monoclinic SnK2Cl6, +2.4% biaxial strain in the (010) plane, other dimensions held by r2SCAN -> mean distance to the closest neighbouring atom 2.624 Å, shortest Sn nearest-neighbour distance 2.453 Å, first-shell Sn bond distance (max.) 2.458 Å
ZrHf3O8 (space group P-42m), +2.4% biaxial strain in the (001) plane, other dimensions held by PBE -> mean distance to the closest neighbouring atom 2.095 Å, shortest Zr nearest-neighbour distance 2.101 Å, first-shell Zr bond distance (max.) 2.101 Å